First-principles data

According to RPBE//rev-vdW-DF2, the elementary step N$_2$H$_4$* ⟶ NH$_2$NH* + H* on a Ru(10$\bar{1}$5) surface precovered with 4-isopropyltoluene at 0.6 nm⁻² (1.69 nm² cell, cymene: p-cymene) (remark: the search may have missed a lower arrangement of the layer; any barrier to entering the layer is left out) has a transition-state level on the energy profile, with the gas-phase reactant as zero of -0.22 eV.
According to HSE06, Mn on Ga's site next to interstitial Li in wurtzite GaN (P63mc) (charge 0, spin 5/2, about Cs symmetry, nucleus: Li with 3 N at 1.94 to 1.99 Å, 1 Mn at 2.31 Å and 5 Ga at 2.33 to 2.45 Å, part of the defect, 2.31 Å from the atom with the most spin) has an A(⁷Li) principal value (smallest in magnitude) of 0.03 MHz, an A(⁷Li) principal value (middle in magnitude) of 0.14 MHz and a ⁷Li principal hyperfine coupling constant of largest magnitude of 7.23 MHz.
According to ωB97M-V//ωB97X-D3(BJ), the gas-phase dissociation InCl(NMe3)⁻ → In(NMe3)⁻ (as loosely held pieces) + Cl (remark: not checked against measurements) has an energy change on dissociation at 0 K of 4.74 eV.
At the r2SCAN level, a Ga atom (with a share of the trapped electrons; neighbours O at 1.91, 1.93 and 1.98 Å; nearest metal Zn at 2.42 Å; 1.71 Å from the defect) at an O vacancy with one H 2.0 Å away (charge -1; as H on metal; the missing O was bonded to 1 In, 1 Ga and 1 Zn; the metals nearest to the vacant site are Zn at 1.6 Å, Ga at 1.7 Å, In at 2.3 Å, Zn at 3.4 Å and In at 3.4 Å) in amorphous mixed oxide of indium, gallium and zinc in the atomic proportions 5:1:6 (remark: such values missed their lab check; a learned potential made the glass; it may ionize in a larger cell; metals trap two of the electrons, and in HSE06 such forms are almost never as stable as charge +1) shows a ⁷¹Ga quadrupole coupling C_Q (eQV_zz/h) of -22.6 MHz and an electric field gradient asymmetry parameter of 0.78.
According to r²SCAN+rVV10//rev-vdW-DF2, the reaction Si$_3$H$_8$* → SiH$_3$SiHSiH$_3$* + H* on Ni-terminated δ-Ni$_2$Si(100) (axes b < a < c) precovered with 2.9 CH$_2$CHCH$_2$ per nm² (1.05 nm² cell) (remark: not checked against measurements; the layer rearranges into a higher form than its reference, and a lower one may exist; an adsorbate has partly split; it may split as it lands; an adsorbed state may be short-lived) has a ΔE of reaction with adsorbates at infinite separation of -0.15 eV.
At the LC-ωPBE-D3(BJ)/SMD//B3LYP-D4 with no outer waters level, the reaction [RuO(OH)$_4$] + C$_2$H$_4$O$_2$ ⇌ [RuO$_2$(C$_2$H$_3$O$_2$)(OH)(H$_2$O)] + H$_2$O in aqueous solution (ligand, in any protonation state: acetate) (remark: not checked against measurements, and ωB97M-V/SMD's mean absolute error on binding constants is 9.3 log units) shows a logarithmic equilibrium constant log K at 25 °C of -1.6.
According to PBEsol + Landauer transport, Ru on the Si site at the (101) twin boundary in MnP-type NiSi (0.99 solute atoms per nm²) (remark: the same calculation in r2SCAN missed its lab check on pure metals' clean boundaries; a lower structure may exist; may not be converged) has an increase in resistance-area product over the clean boundary of 0.69 fΩ m², an AR of 2.30 fΩ m², an average reflection probability R of 59.2 % and a Landauer conductance per unit area of 0.2578 ×10¹⁵ S/m².
According to r2SCAN, a complex of a Ga-site vacancy and a S atom occupying an O lattice site in beta-gallium(III) oxide (C2/m) (on the Ga site with 4 O neighbours at a mean 1.84 Å and the O site with 3 Ga neighbours at a mean 1.87 Å, net spin 0 μB at charge +3 and 1 μB at charge +2) (remark: it has rearranged away from the named sites; the same atoms are lower as another defect; one charge is never the lowest (negative U); from an extrapolated curve; such values missed their lab check) has an E$_{rel}$ (q = +2, from the q = +3 geometry) of 1.74 eV.
At the r²SCAN + transition-state theory with a kT/h prefactor level, an intact Si–O bond close to the SiO$_2$/polar-face 4H-SiC interface in model 3 (0.2 Å into the amorphous SiO2 from interface 1, the Si face, (0001), of 4H-SiC against SiO2, total charge 0, reaction: Si-O + H2 → Si-H + H-O) (remark: one path at one site in one model; not checked against measurements) shows a log10(k$_{forward}$ [s⁻¹]), ZPE included, at 125 °C of -13.7, a log10(k$_{forward}$ [s⁻¹]), ZPE included, at 400 °C of -2.6, a base-10 logarithm of the reverse rate constant (s⁻¹) including zero-point energy at 125 °C of -8.8 and a base-10 logarithm of the reverse rate constant (s⁻¹) including zero-point energy at 400 °C of 0.3.
At the G0W0@ωB97X-D3(BJ)//ωB97X-D3(BJ) level, gaseous CoCp(C2H4) (name: (cyclopentadienyl)(ethylene)cobalt) (remark: not checked against measurements) shows a binding energy of occupied level 25, counted from the highest, with levels of like energy grouped of 22.1 eV, a binding energy of occupied level 26, counted from the highest, with levels of like energy grouped of 24.2 eV and a binding energy of occupied level 27, counted from the highest, with levels of like energy grouped of 26.6 eV.
According to rev-vdW-DF2, Cl transfer to the surface (WCl$_6$* → WCl$_5$* + Cl*) on the Si-terminated (112) slab of tetragonal WSi$_2$ with a preadsorbed I layer of 4.8 atoms nm⁻² (1.24 nm² cell) (remark: this method missed its lab check on clean surfaces' barriers; the layer rearranges into a higher form than its reference, and a lower one may exist; the saddle has no imaginary mode on a rigid slab) has a forward activation barrier from the adsorbed reactant of 0.29 eV.
At the rev-vdW-DF2//r²SCAN+rVV10 level, the reaction BH3(g) → BH2* + H* (dissociative adsorption) at two bonded surface atoms (bare C and bare C) on otherwise H-covered diamond(110) (1.07 nm² cell) (remark: r2SCAN+rVV10 missed its lab check on barriers) shows a forward reaction barrier from the adsorbed state of 0.09 eV, a saddle-point energy relative to the separated reactants of -1.40 eV and an E$_a$,rev of 1.61 eV.
At the r2SCAN level, an O atom (bonded to 2 In and 2 Zn; 3.91 Å from the defect) at interstitial H (charge +1; as a hydroxyl; nearest metals Zn at 2.4 Å, In at 2.5 Å, Zn at 2.7 Å, In at 2.8 Å and Ga at 2.8 Å) in amorphous mixed oxide of indium, gallium and zinc in the atomic proportions 3:1:2 (remark: not checked against measurements; a learned potential made the glass; without the cell's charged background, about 0.2 eV higher per unit of positive charge; with the core hole its sign may differ) shows an initial-state O 1s core-level binding energy shift relative to the O average in the defect-free film of 0.48 eV and an initial-state chemical shift of the O 1s XPS binding energy from the same atom's defect-free value of 0.08 eV.
At the LAK on r²SCAN geometries level, a Ga atom (bonded to 5 O at 1.85 to 2.12 Å) in a-InGaO (In:Ga = 2:1) (defect-free, quenched sample 8) (remark: such values missed their lab check; a learned potential made the glass) shows a ⁷¹Ga quadrupole coupling C_Q (eQV_zz/h) of -6.7 MHz.
According to DD-r²SCAN, a Cu atom occupying a Ti lattice site in tetragonal STO (I4/mcm) (net spin 1 μB at charge 0 and 2 μB at charge -1, in a metastable form at charge 0) (remark: may be a broken-symmetry spin state; depends on the cell's size; may include a distortion of the host itself; from an extrapolated curve; such values missed their lab check) has an E$_{rel}$ (q = -1, from the q = 0 geometry) of 1.15 eV and a Huang–Rhys S of the final charge state -1 after a vertical transition at the geometry of charge state 0 of 29.
At the ωB97M-V/SMD//B3LYP-D4 level, the aqueous cleavage of the Si-Sb bond of SiF3-SbH2 (a cluster model of antimony-doped silicon) by HF (3 further explicit waters, etchant at 1 mol/L, an alternative to the lowest path found, associative path) (remark: this method missed its lab check) shows a ΔG‡ at 25 °C (maximum rise in G from the reactants or any prior minimum) of 66.3 kJ mol⁻¹.